DFT results

DFT-r2SCAN run on Sr3Ni3Si7 (Amm2) finished: intraband plasma frequency = 3.84 eV, square root of the mean-square Fermi velocity = 5.44 ×10⁵ m/s, ρλ = 18.9 ×10⁻¹⁶ Ω m², minimum plasma frequency = 1.95 eV, maximum plasma frequency = 4.70 eV, ρ0λ along the best axis = 12.8 ×10⁻¹⁶ Ω m²
DFT-r2SCAN run on PtCuAl2 (Fm-3m) finished: platinum 5d density of states at the Fermi energy per eV per platinum atom = 0.12, copper 3d density of states at the Fermi energy per eV per copper atom = 0.068, aluminum 3p density of states at the Fermi energy per eV per aluminum atom = 0.22
DFT-r2SCAN run on Ni12ZnAs3 (P4/mmm) finished: number of 4p electrons per arsenic atom in filled states = 3.7, occupied As 4p band centre relative to EF = -5.96 eV
r²SCAN+rVV10 run on EuBi3O4Cl4 (Pmm2) finished: cell volume per atom = 18.4 A^3/atom
DFT-r2SCAN run on Y12Mn5C15 (P-62m) finished: cell volume per atom = 15.1 A^3/atom
r²SCAN + SOC run on CsCuH2 (R-3m) finished: valence-band spin splitting = 0.00 meV, valence-band spin-splitting constant = 0.00 eV Å, spin splitting ΔCB = 0.00 meV, SOC-induced spin-splitting parameter α (conduction band) = 0.00 eV Å
DFT-r2SCAN run on YSc2HfN4 (P2/m) finished: ρ × λ (worst axis) = 18.5 ×10⁻¹⁶ Ω m²
DFT-r2SCAN run on Sr2Ag3ZnGe4 (P-4m2) finished: real relative permittivity (n² − k²) at 633 nm = -2.8, Im(ε) at 633 nm = 5.8
DFT-r2SCAN run on U2PtCu3Si4 (P-4m2) finished: DOS(EF) = 0.39 per eV per atom
DFT-r2SCAN run on BaSc4Zn5 (P4/mmm) finished: magnetic moment per atom = 0.00 μB per atom
DFT-r2SCAN run on LaAgAu2Al2 (P-3m1) finished: reflectance at a wavelength of 450 nm = 48 %, reflectance at a wavelength of 550 nm = 51 %, reflectance at a wavelength of 633 nm = 59 %, reflectance at a wavelength of 650 nm = 61 %
DFT-r2SCAN run on Li8Nb2O9 (P-1) finished: electron band mass = 1.70 m_e
DFT-r2SCAN run on NbP3O9 (Cc) finished: stiffness coefficient c11 = 80.3 GPa, stiffness coefficient c12 = 36.3 GPa, stiffness coefficient c13 = 20.8 GPa, stiffness coefficient c22 = 101 GPa, stiffness coefficient c23 = 31.4 GPa, stiffness coefficient c33 = 58.5 GPa
DFT-r2SCAN run on Au2ZnSn2 (P21/m) finished: volume-specific absorption cross-section σ_abs/V of a small sphere in H₂O (400–700 nm) = 10 μm²/μm³, volume-specific absorption cross-section σ_abs/V of a small sphere in H₂O (700–1350 nm) = 1.9 μm²/μm³
DFT-r2SCAN run on Ti4MoBi2 (I4/mcm) finished: Mo–Mo nearest-neighbor distance = 2.56 Å, nearest-neighbour Ti–Mo distance = 2.69 Å, nearest-neighbour Ti–Bi distance = 2.92 Å
r²SCAN+rVV10 run on Tl3Pr2PmS6 (C2/m) finished: ΔEf = -1.67 eV atom⁻¹